Simulation summary

Task: estimate the harmonic transition-state theory on r2SCAN+rVV10//rev-vdW-DF2 result for the reaction Ru(acac)* → Ru* + acac* on Ru(10-11) (acac: acetylacetonate) (remark: the same calculation in rev-vdW-DF2 missed its lab check on barriers; the barrier may be too low, as DFT didn't follow the whole path).
Answer: log10 of the reverse reaction rate per site in s⁻¹ at unit coverages and 300 °C 4.4

Q: What does r2SCAN+rVV10 give for the reaction PH2* → PH* + H* (decomposition of an adsorbed fragment; the group's H moves to a surface Si atom that is three or more bonds from its site, and its P atom bonds to a surface Si atom that is bonded to its site) at neighbouring atoms of two dimers in one row (Si-PH2 and Si-H) on Si(001) 2×1 surface without co-adsorbates (2.36 nm² cell) (remark: a state with two lone dangling bonds may have a lower, spin-polarized form; the reference surface isn't in its lowest form)?
A: The ΔZPE of reaction is 0.01 eV.

Task: estimate the B2GP-PLYP-D3(BJ)//ωB97X-D3(BJ) result for the gas-phase dissociative electron attachment e⁻ + SiF4(NMe3) → SiF4⁻ + NMe3 (remark: not checked against measurements).
Answer: thermochemical onset at 0 K 0.91 eV

Q: What does rev-vdW-DF2 give for adsorbed Hf(HN(CH3)2)(NH2) on the mixed Hf–N-terminated (100) facet of HfN (remark: this method missed its lab check; the program warned about an electronic state)?
A: The energy of formation from Hf(s), CH4(g), NH3(g) and H2(g) is 0.71 eV.

Q: What does HSE06 give for V_O defect in the interface region of SiO2 on GaN(1-100) (0.7 Å into the amorphous SiO2 from interface 2, at a site bonded to 1 Ga + 1 Si, Fermi level at the VBM of GaN, against O2 molecules) (remark: one site in one model; not converged with the cell's size; not checked against measurements)?
A: The formation energy, charge state +2 is 1.26 eV and the formation energy, charge state +1 is 3.13 eV.

Task: estimate the r2SCAN result for the jump of one matrix aluminum atom into an adjacent vacant aluminum site in purple gold (Fm-3m, cubic) (3.01 Å jump with fractional vector 0, 0, 0.5) (remark: not checked against measurements).
Answer: energy barrier E_b 1.06 eV

Task: estimate the LAK on r2SCAN geometries result for an O atom (bonded to 2 In and 1 Zn; 3.89 Å from the defect) at an O vacancy holding one H (charge +1; as H on metal; the missing O was bonded to 1 In and 3 Zn; nearest metals Zn at 1.9 Å, In at 2.1 Å, Zn at 2.3 Å, Zn at 2.8 Å and Zn at 3.2 Å) in In-Zn-O in the amorphous phase (In:Zn at. ratio 1:3) (remark: such values missed their lab check; a learned potential made the glass; the sign means little, as η is near 1).
Answer: ¹⁷O quadrupole coupling constant (C_Q) 3.52 MHz

Task: estimate the transition-state theory on RPBE result for a single Cu adatom on Co(0001) with Au in a quarter of its top layer (remark: not checked against measurements; the added element's arrangement is assumed).
Answer: hopping rate per path in the easiest direction at 25 °C 6.1e+07 s⁻¹, hopping rate per path in the easiest direction at 100 °C 5.2e+08 s⁻¹, hopping rate per path in the easiest direction at 250 °C 5.9e+09 s⁻¹ and hopping rate per path in the easiest direction at 400 °C 2.3e+10 s⁻¹

Task: estimate the LAK on r2SCAN geometries result for an O atom (bonded to 2 In and 2 Zn; 3.23 Å from the defect) at interstitial H (charge -1; as a hydroxyl; nearest metals Ga at 2.4 Å, In at 2.5 Å, In at 2.7 Å, In at 2.9 Å and In at 3.1 Å) in InGaZnO4 with an amorphous structure (remark: such values missed their lab check; a learned potential made the glass; metals trap two of the electrons, and in HSE06 such forms are almost never as stable as charge +1; includes a lasting rearrangement of the glass; the sign means little, as η is near 1).
Answer: ¹⁷O quadrupole coupling constant (C_Q) 0.86 MHz

Task: estimate the BEEF-vdW on rev-vdW-DF2 geometries result for an ordered monolayer of the carboxylic acid C13H26O2 (R-COOH → RCOO* + H*, R = dodecyl, H* on a surface anion) on bare anatase TiO2(101) (5.17 molecules per nm², 2 per cell) (remark: not checked against measurements).
Answer: energy of reaction per attached molecule starting from the unfunctionalised substrate and the gas (negative if downhill) -1.64 eV

Q: What does HSE06-D3(BJ)//r2SCAN+rVV10 give for the reaction NH3(g) + CH3* → NH2* + CH4(g) (exchange with a surface group; the molecule's H atom bonds to the surface group's C atom, and the rest of the molecule stays on the surface) at a surface Ga atom on Al0.25Ga0.75N(0001) with H background coverage around the reaction site (H on three top atoms in four, a neighbouring Ga bears H, 1.04 nm² cell) (remark: not checked against measurements; one random arrangement of the alloy)?
A: The E_ads before reaction (negative = bound) is -2.07 eV, the reaction energy ΔE, separated reactants → separated products is -0.71 eV and the reaction energy from separated reactants to adsorbed products, before desorption is -0.64 eV.

Task: estimate the rev-vdW-DF2 result for CO-covered Al-terminated θ-CuAl2(001) (1.46 nm² cell) (remark: not checked against measurements).
Answer: ΔE_ads per adsorbate (mean, 0.7 nm^-2, negative = exothermic) -0.82 eV